{"formula": "La2NiO4", "sg": "Cmce", "case": "transition: Néel", "xc": "r2SCAN+U fit to orders", "Curie-Weiss temperature by the fit to orders [K]": -507, "magnon bandwidth by the fit to orders [meV]": 114, "magnon speed by the fit to orders [km/s]": 48.2, "expt.": "La2NiO4 (phase not stated): Curie-Weiss temperature -500 K (approximate, high-temperature Curie-Weiss fit, magnetic susceptibility)"}
{"formula": "KCu4Te4", "sg": "R-3m", "xc": "r2SCAN", "formation energy [eV per atom]": -0.31}